Calculated properties

crystal, space group, functional, result
UPo3, No. 11, r²SCAN+rVV10, U 6d PDOS per atom integrated over occupied states 2.5; U 6d-band center vs. VBM (occupied states) -2.77 eV; U 5f PDOS per atom integrated over occupied states 2.9; U 5f-band center vs. VBM (occupied states) -0.64 eV; Po 6p PDOS per atom integrated over occupied states 4.1; Po 6p-band center vs. VBM (occupied states) -2.18 eV
HfTi2Rh5, No. 55, r2SCAN meta-GGA, Hf 5d PDOS per atom integrated over occupied states 2.9; centre of gravity of the occupied Hf 5d states with respect to the Fermi energy -3.29 eV; Ti 3d PDOS per atom integrated over occupied states 2.7; centre of gravity of the occupied Ti 3d states with respect to the Fermi energy -2.60 eV; Rh 4d PDOS per atom integrated over occupied states 8.3; centre of gravity of the occupied Rh 4d states with respect to the Fermi energy -2.93 eV
WMnAs2, No. 31, r2SCAN meta-GGA, W 5d PDOS per atom integrated over occupied states 5.2; centre of gravity of the occupied W 5d states with respect to the Fermi energy -2.93 eV; Mn 3d PDOS per atom integrated over occupied states 5.7; centre of gravity of the occupied Mn 3d states with respect to the Fermi energy -3.00 eV; As 4s PDOS per atom integrated over occupied states 1.6; centre of gravity of the occupied As 4s states with respect to the Fermi energy -12.05 eV
Sr3Ag4Sn4, No. 71, r2SCAN meta-GGA, Ag 4d PDOS per atom integrated over occupied states 9.8; centre of gravity of the occupied Ag 4d states with respect to the Fermi energy -5.00 eV; Sn 5s PDOS per atom integrated over occupied states 1.6; centre of gravity of the occupied Sn 5s states with respect to the Fermi energy -7.34 eV; Sn 5p PDOS per atom integrated over occupied states 3.6; centre of gravity of the occupied Sn 5p states with respect to the Fermi energy -2.02 eV
ZrTiCo2, Cmcm, r2SCAN meta-GGA, Zr 4d PDOS per atom integrated over occupied states 3.3; centre of gravity of the occupied Zr 4d states with respect to the Fermi energy -2.56 eV; Ti 3d PDOS per atom integrated over occupied states 2.9; centre of gravity of the occupied Ti 3d states with respect to the Fermi energy -2.18 eV; Co 3d PDOS per atom integrated over occupied states 7.8; centre of gravity of the occupied Co 3d states with respect to the Fermi energy -2.54 eV
Sc5TiAl6, No. 71, r2SCAN meta-GGA, Sc 3d PDOS per atom integrated over occupied states 2.0; centre of gravity of the occupied Sc 3d states with respect to the Fermi energy -1.96 eV; Ti 3d PDOS per atom integrated over occupied states 3.0; centre of gravity of the occupied Ti 3d states with respect to the Fermi energy -1.63 eV; Al 3p PDOS per atom integrated over occupied states 2.4; centre of gravity of the occupied Al 3p states with respect to the Fermi energy -2.89 eV
LiSc2SnO, P4/mmm, r2SCAN meta-GGA, O 2p PDOS per atom integrated over occupied states 5.1; centre of gravity of the occupied O 2p states with respect to the Fermi energy -6.38 eV
Nb4InC2Sb, No. 187, r2SCAN meta-GGA, Nb 4d PDOS per atom integrated over occupied states 4.2; centre of gravity of the occupied Nb 4d states with respect to the Fermi energy -3.25 eV; In 5s PDOS per atom integrated over occupied states 1.1; centre of gravity of the occupied In 5s states with respect to the Fermi energy -5.89 eV; In 5p PDOS per atom integrated over occupied states 2.1; centre of gravity of the occupied In 5p states with respect to the Fermi energy -3.06 eV
ScTiAs, No. 129, r2SCAN meta-GGA, Sc 3d PDOS per atom integrated over occupied states 2.0; centre of gravity of the occupied Sc 3d states with respect to the Fermi energy -1.91 eV; Ti 3d PDOS per atom integrated over occupied states 3.0; centre of gravity of the occupied Ti 3d states with respect to the Fermi energy -1.54 eV; As 4s PDOS per atom integrated over occupied states 1.5; centre of gravity of the occupied As 4s states with respect to the Fermi energy -11.83 eV
cubic perovskite TlCoF3, -, r²SCAN+U, F 2p PDOS per atom integrated over occupied states 5.7; F 2p-band center vs. VBM (occupied states) -3.56 eV
K2NaInAs2, No. 72, r²SCAN+rVV10, K 3p PDOS per atom integrated over occupied states 6.0; K 3p-band center vs. VBM (occupied states) -14.54 eV; In 5s PDOS per atom integrated over occupied states 1.1; In 5s-band center vs. VBM (occupied states) -5.44 eV; In 5p PDOS per atom integrated over occupied states 1.8; As 4s PDOS per atom integrated over occupied states 1.7
CrGeON, Pmc21, r2SCAN meta-GGA, Cr 3d PDOS per atom integrated over occupied states 4.8; Cr 3d-band center vs. VBM (occupied states) -0.81 eV; Ge 4s PDOS per atom integrated over occupied states 0.7; Ge 4s-band center vs. VBM (occupied states) -9.82 eV; Ge 4p PDOS per atom integrated over occupied states 1.1; Ge 4p-band center vs. VBM (occupied states) -5.95 eV
TlAg2OsCl8, No. 2, r²SCAN+rVV10, Tl 6s PDOS per atom integrated over occupied states 2.0; Tl 6s-band center vs. VBM (occupied states) -3.70 eV; Tl 6p PDOS per atom integrated over occupied states 0.8; Ag 4d PDOS per atom integrated over occupied states 9.8; Ag 4d-band center vs. VBM (occupied states) -2.34 eV; Os 5d PDOS per atom integrated over occupied states 5.9
Ba2MnInS5, Cmc21, r²SCAN+rVV10, Ba 5p PDOS per atom integrated over occupied states 6.0; Ba 5p-band center vs. VBM (occupied states) -11.94 eV; Mn 3d PDOS per atom integrated over occupied states 5.3; Mn 3d-band center vs. VBM (occupied states) -2.71 eV; In 5s PDOS per atom integrated over occupied states 0.9; In 5s-band center vs. VBM (occupied states) -6.03 eV
Mo4O11, No. 1, r²SCAN+U, Mo 4d PDOS per atom integrated over occupied states 3.4; Mo 4d-band center vs. VBM (occupied states) -5.66 eV; O 2p PDOS per atom integrated over occupied states 4.7; O 2p-band center vs. VBM (occupied states) -4.42 eV
Li4TiSnO6, No. 5, r2SCAN meta-GGA, Ti 3d PDOS per atom integrated over occupied states 2.0; Ti 3d-band center vs. VBM (occupied states) -2.76 eV; Sn 5s PDOS per atom integrated over occupied states 0.6; Sn 5s-band center vs. VBM (occupied states) -5.89 eV; Sn 5p PDOS per atom integrated over occupied states 0.9; Sn 5p-band center vs. VBM (occupied states) -3.57 eV
Tl2AsOF5, No. 107, r²SCAN+rVV10, Tl 6s PDOS per atom integrated over occupied states 1.9; Tl 6s-band center vs. VBM (occupied states) -2.57 eV; Tl 6p PDOS per atom integrated over occupied states 0.4; Tl 6p-band center vs. VBM (occupied states) -3.83 eV; As 4s PDOS per atom integrated over occupied states 0.6; As 4s-band center vs. VBM (occupied states) -10.47 eV
CsMnPO3F3, No. 4, r²SCAN+U, Cs 5p PDOS per atom integrated over occupied states 6.0; Cs 5p-band center vs. VBM (occupied states) -6.20 eV; Mn 3d PDOS per atom integrated over occupied states 4.8; Mn 3d-band center vs. VBM (occupied states) -3.33 eV; P 3p PDOS per atom integrated over occupied states 1.0; P 3p-band center vs. VBM (occupied states) -5.72 eV
AsTe, No. 5, r²SCAN+rVV10, Te 5p PDOS per atom integrated over occupied states 4.1; Te 5p-band center vs. VBM (occupied states) -2.56 eV
V6MnRu5, Immm, r2SCAN meta-GGA, V 3d PDOS per atom integrated over occupied states 3.8; centre of gravity of the occupied V 3d states with respect to the Fermi energy -2.63 eV; Mn 3d PDOS per atom integrated over occupied states 5.8; centre of gravity of the occupied Mn 3d states with respect to the Fermi energy -2.68 eV; Ru 4d PDOS per atom integrated over occupied states 7.3; centre of gravity of the occupied Ru 4d states with respect to the Fermi energy -3.52 eV
Mg4Sn, No. 74, r2SCAN meta-GGA, Sn 5s PDOS per atom integrated over occupied states 1.8; centre of gravity of the occupied Sn 5s states with respect to the Fermi energy -7.61 eV; Sn 5p PDOS per atom integrated over occupied states 4.2; centre of gravity of the occupied Sn 5p states with respect to the Fermi energy -2.98 eV
C17H20Br2O, No. 4, r²SCAN+rVV10, C 2p PDOS per atom integrated over occupied states 2.8; C 2p-band center vs. VBM (occupied states) -4.91 eV; H 1s PDOS per atom integrated over occupied states 0.7; H 1s-band center vs. VBM (occupied states) -5.22 eV; O 2p PDOS per atom integrated over occupied states 4.5; O 2p-band center vs. VBM (occupied states) -4.17 eV
Mg2Mn3VS8, No. 12, r2SCAN meta-GGA, Mn 3d PDOS per atom integrated over occupied states 5.2; Mn 3d-band center vs. VBM (occupied states) -3.37 eV; V 3d PDOS per atom integrated over occupied states 3.6; V 3d-band center vs. VBM (occupied states) -1.99 eV; S 3p PDOS per atom integrated over occupied states 5.0; S 3p-band center vs. VBM (occupied states) -3.16 eV
La5Fe2, No. 15, r2SCAN meta-GGA, La 5d PDOS per atom integrated over occupied states 2.4; centre of gravity of the occupied La 5d states with respect to the Fermi energy -1.31 eV; La 4f PDOS per atom integrated over occupied states 0.2; centre of gravity of the occupied La 4f states with respect to the Fermi energy -1.04 eV; Fe 3d PDOS per atom integrated over occupied states 6.8; centre of gravity of the occupied Fe 3d states with respect to the Fermi energy -2.00 eV
CaPt2AlSn, No. 129, r2SCAN meta-GGA, Pt 5d PDOS per atom integrated over occupied states 9.1; centre of gravity of the occupied Pt 5d states with respect to the Fermi energy -3.80 eV; Al 3p PDOS per atom integrated over occupied states 2.3; centre of gravity of the occupied Al 3p states with respect to the Fermi energy -3.55 eV; Sn 5s PDOS per atom integrated over occupied states 1.5; centre of gravity of the occupied Sn 5s states with respect to the Fermi energy -8.10 eV
Y2Ir2In, No. 15, r2SCAN meta-GGA, In 5p PDOS per atom integrated over occupied states 2.3; centre of gravity of the occupied In 5p states with respect to the Fermi energy -2.94 eV
K2TlNpS4, No. 10, r²SCAN+rVV10, Np 5f PDOS per atom integrated over occupied states 3.9; Np 5f-band center vs. VBM (occupied states) -1.04 eV; S 3p PDOS per atom integrated over occupied states 4.6; S 3p-band center vs. VBM (occupied states) -2.08 eV
SrPd2Ag4, No. 139, r2SCAN meta-GGA, Pd 4d PDOS per atom integrated over occupied states 9.5; centre of gravity of the occupied Pd 4d states with respect to the Fermi energy -2.17 eV; Ag 4d PDOS per atom integrated over occupied states 9.9; centre of gravity of the occupied Ag 4d states with respect to the Fermi energy -4.80 eV
SrC8, No. 191, r2SCAN meta-GGA, C 2p PDOS per atom integrated over occupied states 3.0; centre of gravity of the occupied C 2p states with respect to the Fermi energy -7.85 eV
Ho2OsGe2, No. 12, r2SCAN meta-GGA, Ge 4p PDOS per atom integrated over occupied states 2.9; centre of gravity of the occupied Ge 4p states with respect to the Fermi energy -3.37 eV
BaMn(PO4)2, No. 147, r²SCAN+U, O 2p PDOS per atom integrated over occupied states 5.0; O 2p-band center vs. VBM (occupied states) -2.64 eV
Rb6ZnTe4, No. 186, r²SCAN+rVV10, Rb 4p PDOS per atom integrated over occupied states 6.0; Rb 4p-band center vs. VBM (occupied states) -11.11 eV; Zn 3d PDOS per atom integrated over occupied states 10; Zn 3d-band center vs. VBM (occupied states) -6.04 eV; Te 5s PDOS per atom integrated over occupied states 1.8; Te 5s-band center vs. VBM (occupied states) -9.30 eV